{"formula": "amorphous In-Zn oxide (In:Zn = 1:5)", "case": "O atom (neighbours Zn at 1.95 Å (which has 4 O), Zn at 2.03 Å (4 O), Zn at 2.07 Å (4 O), In at 2.14 Å (4 O); 2.54 Å from the defect) at an O vacancy holding one H (charge +1; as H on metal; the missing O was bonded to 1 In and 4 Zn; nearest metals Zn at 1.8 Å, Zn at 2.2 Å, In at 2.2 Å, Zn at 2.6 Å and Zn at 2.7 Å)", "xc": "LAK ΔSCF on r²SCAN geometries", "remark": "not checked against measurements; a learned potential made the glass; without the cell's charged background, about 0.2 eV higher per unit of positive charge", "core-level O 1s binding-energy shift (relative to its element's mean in the defect-free film) [eV]": 0.19}